{"compound": "trigonal aluminum indium gallium oxide AlInGa2O6", "space_group": "P-3m1, trigonal", "system": "-0.5% (0001) biaxial strain", "method": "PBEsol+D3", "remark": "doubtful", "hole effective mass (harmonic mean over directions) [mₑ]": 1.629}